HSE06 hybrid DFT gives Co$_{Al}$ in 2H-aluminum nitride a minimum Co–N interatomic distance in charge state +1 of 1.89 Å, a Δr(Co) from the lattice site, q = +1 of 0.00 Å, a minimum Co–N interatomic distance in charge state 0 of 1.93 Å, a Δr(Co) from the lattice site, q = 0 of 0.02 Å, a minimum Co–N interatomic distance in charge state -1 of 2.01 Å and a Δr(Co) from the lattice site, q = -1 of 0.01 Å.